Calculated properties

Within r2SCAN+D3(BJ), a 2D sheet of triclinic C3NH5Br (P-1, no. 2) (2-layer slab) is found to have an electron affinity of 2.89 eV.
Within sX-LDA, a 2D sheet of Ge2Si10H3 (outermost H replaced by F) is found to have an electron affinity of 6.66 eV.
The (11-20) surface of rhombohedral KAcSeTe (R3m, no. 160) (7.0 Å thick) was studied in HSE12, where its electron affinity equals 2.17 eV.
Within HSE06, the (100) surface of tetragonal Cs4RuO4 (I4/m, no. 87) (4.3 Å thick) (remark: not the ground state) is found to have an electron affinity of 1.13 eV.
Within HSE06, the (100) surface of PbClI (P4/nmm) (11.8 Å film) is found to have an electron affinity of 4.06 eV.
The (010) surface of monoclinic In3P2As (Cc, no. 9) (6.3 Å thick) was studied in LDA, where its electron affinity equals 4.69 eV.
Within r2SCAN, the (101) surface of tetragonal Ti5Te4 (I4/m, no. 87) (3.4 Å thick) is found to have an electron affinity of 4.27 eV.
Within LDA, a 2D sheet of monoclinic SbGaSe2Te (Pm, no. 6) (2-layer slab) (remark: doubtful: the smearing may have much effect on the result) is found to have an electron affinity of 5.14 eV.
Within WC, the (100) surface of orthorhombic Na3H2I (Immm, no. 71) (8.6 Å thick) is found to have an electron affinity of 1.14 eV.
In the lab, GaSe (phase not stated) shows an electron affinity of 3.35 eV. Within r2SCAN+D3(BJ), a sheet of GaSe (C2/m) (1 layer) is found to have an electron affinity of 3.41 eV.
Within LDA, the (010) surface of SrMgH4 (Cmc21) (19.9 Å film) is found to have an electron affinity of 2.43 eV.
The (110) surface of tetragonal Sc2InAlN4 (P4mm, no. 99) (6.7 Å thick) was studied in HSE06, where its electron affinity equals 2.14 eV.
The (11-20) surface of trigonal CsTlZn2Sb2 (P-3m1, no. 164) (11.3 Å thick) was studied in LDA, where its electron affinity equals 3.22 eV.
Within HSE06, the (101) surface of scheelite-type CaWO4 (4.7 Å thick) is found to have an electron affinity of 1.70 eV.
Within r2SCAN, a 2D sheet of HfZr2S6 is found to have an electron affinity of 5.18 eV.
Within HISS, a film with its surfaces parallel to the (100) planes of CaAl2Se4 (thickness ≈ 7 Å, indices referred to the ordered cell) is found to have an electron affinity of 2.84 eV.
Within r2SCAN+D3(BJ)-ATM, the (10-11) surface of ilmenite-type ZnSnO3 (13.1 Å thick) is found to have an electron affinity of 5.18 eV.
Within r2SCAN, the (100) surface of monoclinic In5Cl3I2 (C2/m, no. 12) (19.0 Å thick) is found to have an electron affinity of 3.42 eV.
Within WC, the (001) surface of monoclinic LaIn3Bi2 (C2/c, no. 15) (4.6 Å thick) is found to have an electron affinity of 3.95 eV.
The (010) surface of orthorhombic Cd5S3SeTe (Imm2, no. 44) (8.5 Å thick) was studied in PBEsol, where its electron affinity equals 4.29 eV.
As measured, InAs (phase not stated) has an electron affinity of 4.9 eV (vacuum-cleaved surface). The (001) surface of tetragonal InAs (P4_2/mnm, no. 136) (6.5 Å thick) was studied in PBEsol, where its electron affinity equals 4.67 eV.
Within vdW-DF2, the (100) surface of orthorhombic Ga2BN3 (Imm2, no. 44) (7.4 Å thick) is found to have an electron affinity of 4.01 eV.
Within rVV10, a 2D sheet of hexagonal SbSeCl (P6_3mc, no. 186) (3-layer slab) (remark: doubtful) is found to have an electron affinity of 6.86 eV.
Within HSE06, the (010) surface of Cu3Nb2O8 (P-1) (9.6 Å film) (remark: not the ground state; doubtful) is found to have an electron affinity of 2.19 eV.